Na3Al2H6F3 [P63/m]
functional: r2SCAN+rVV10
magnetic moment: 0.0 μB per atom

Ga₂₃TaB₈N₃₂ [P1]
functional: HSE06 hybrid DFT
magnetic moment: 0.0 μB per atom

Cu₂SiSe₃ [Cc]
functional: r2SCAN+rVV10
magnetic moment: 0.0 μB per atom

AgCu₂VTe₄ [P4̄2m]
functional: r2SCAN meta-GGA
magnetic moment: 0.0 μB per atom

Ca₂CuAl₂Si₃ [P3m1]
functional: DFT (PBEsol)
magnetic moment: 0.0 μB per atom

Ca₂LaNi₅ [P3̄m1]
functional: r2SCAN+rVV10
remark: the magnetic order is undecided
magnetic moment: 0.1 μB per atom

Cs₂CrO₄ [Pnma]
functional: r2SCAN+U
magnetic moment: 0.0 μB per atom

Ca₁₅Ti₁₅Tc₂O₄₈ [P1]
functional: r2SCAN meta-GGA
magnetic moment: 0.1 μB per atom

HgInGaSnP4 [I-4]
functional: HSEsol
magnetic moment: 0.0 μB per atom

Ag₄Ti₃S₈ [P3m1]
functional: r2SCAN+rVV10
magnetic moment: 0.0 μB per atom

Mg2Cd3TeS4 [I-4m2]
functional: r2SCAN+rVV10
magnetic moment: 0.0 μB per atom

Y₃Hf₅N₉ [Cm]
functional: r2SCAN meta-GGA
magnetic moment: 0.0 μB per atom

AgCuBeSiTe₄ [I4̄]
functional: HSE06 hybrid DFT
magnetic moment: 0.0 μB per atom

GdSI [Pmmn]
functional: vdW-DF-cx
magnetic moment: 0.0 μB per atom

Be₂B₂O₅ [Pbcn]
functional: r2SCAN meta-GGA
magnetic moment: 0.0 μB per atom

WCo5 [P63/mmc]
functional: r2SCAN meta-GGA
magnetic moment: 0.9 μB per atom